First-principles data

crystal  space group  system  theory  remark  result
beta-Ga<sub>2</sub>O<sub>3</sub>  C2/m  Mn-for-Ga substitution, charge +1, spin 3/2, on the Ga site with 6 O at a mean 2.00 Å, about Cs symmetry, nucleus: Ga with 6 O at 1.92 to 2.13 Å, 3.1 Å from the atom with the most spin, mean of 2 alike  DD-PBE0 on HSE06 geometries  -  ⁶⁹Ga quadrupole coupling constant 10.9 MHz; atomic spin population (Voronoi partitioning) 0.003 electrons
hexagonal GaN  -  Li-for-Ga substitution, charge 0, spin 1, about Cs symmetry, nucleus: Ga with 4 N at 1.94 to 1.95 Å, 3.54 Å from the atom with the most spin  HSE  -  ⁶⁹Ga quadrupole coupling constant -1.83 MHz; asymmetry parameter of the electric-field-gradient (EFG) tensor 0.80; atomic spin population (Voronoi partitioning) -0.002 electrons; PAW-sphere s spin population of the atom -0.001 electrons; PAW-sphere p spin population of the atom -0.001 electrons; N<sub>d</sub>↑ − N<sub>d</sub>↓ in the atom's PAW sphere 0.001 electrons
InGaZnO4  P2/m  interstitial O, Ga and Zn ordered in rows, charge -1, spin 1/2, about Cs symmetry, nucleus: Ga with 5 O at 1.90 to 1.94 Å, 1.92 Å from the atom with the most spin  r2SCAN on HSE06 geometries  this charge is never the stable one; the state is in doubt  ⁶⁹Ga quadrupole coupling constant 15.8 MHz; atomic spin population (Voronoi partitioning) -0.002 electrons